DFT results

* amorphous InGaZnO4 of low density (5.24 g/cm³), In atom (bonded to 6 O at 2.08 to 2.63 Å), defect-free, quenched sample 7: LAK on r2SCAN geometries (remark: such values missed their lab check, which had only other elements; a learned potential made the glass) ¹¹⁵In nuclear quadrupole coupling constant (C_Q) 199 MHz
* non-crystalline In–Ga–Zn oxide with [In]:[Ga]:[Zn] = 4:2:3, In atom (bonded to 5 O; 3.03 Å from the defect) at an O vacancy (charge +2; the missing O was bonded to 2 In, 1 Ga and 1 Zn; nearest metals Ga at 2.1 Å, In at 2.4 Å, In at 2.5 Å, Zn at 2.7 Å and In at 3.0 Å): HSE06 on r2SCAN geometries (remark: such values missed their lab check, which had only other elements; a learned potential made the glass) ¹¹⁵In nuclear quadrupole coupling constant (C_Q) -307 MHz